DFT results

r2SCAN+U predicts that AlTiO₃ (Pnma) has a theoretical density of 4.54 g/cm³ and an energy relative to the most stable decomposition products of 66 meV/atom.